rhombohedral CsGeBr3 (R3m), neutral V_Br center, 35-atom cell, μ_i = μ_i(pure element) by PET-OMAD-S (machine-learned potential) -> defect formation energy 1.95 eV
trigonal NiCuAl (P3m1), neutral Al_Ni center, 27-site supercell by optB88-vdW (remark: doubtful: the average over energy may be far from the value at the Fermi level itself, and can even change the other way) -> average DOS within approximately ±0.4 eV of the Fermi level 0.517 states/eV per atom
trigonal PtS2 (P-3m1), free-standing 2D crystal, 1L by optB88-vdW -> ionization energy 6.34 eV
Pd2GeSi (Pmn21), (100) surface, 3.5 Å film by PBEsol -> average nearest-neighbor distance 2.329 Å, slab thickness between the outermost nuclei 2.429 Å, shortest interatomic distance 2.270 Å
monoclinic MnFe2Ni3 (001) surface (P2/m), film thickness 18.2 Å by LDA -> total magnetic moment per atom 1.49 Bohr magnetons per atom
tetragonal DyVO4 (I4_1/amd) by HSEsol -> total magnetic moment per atom 0.83 Bohr magnetons per atom
orthorhombic Be3CuO4 (Amm2) by PBE -> average DOS within approximately ±0.4 eV of the Fermi level 0.270 states/eV per atom, spin polarization near the Fermi level -58.28 %, maximum atom-resolved spin moment 0.572 μ_B
SnGe (Pmma), (001) surface, 12.3 Å film, hydrogen-capped by PBEsol -> centre-to-centre vertical distance between the film's highest and lowest atoms other than hydrogen 10.49 Å, smallest separation between two non-hydrogen atoms 2.533 Å